According to GFN1-xTB (tight binding), monoclinic ZrWS3Se in Pm, monoclinic (uniaxially strained by +4.5% along [001], zero transverse strain) (remark: doubtful: it relaxed to a cell whose proportions differ from the given one's by over 8%) has a density of states within about 0.2 eV of the Fermi level of 0.845 states/eV per atom, an energy relative to the unstrained cell of 8.992 meV/atom and a uniaxial stress, positive in tension of 2.869 GPa.
At the SCAN+rVV10 level, monoclinic GeSbTe3 in P21/m, monoclinic (remark: doubtful) shows a density of states within about 0.2 eV of the Fermi level of 0.550 states/eV per atom.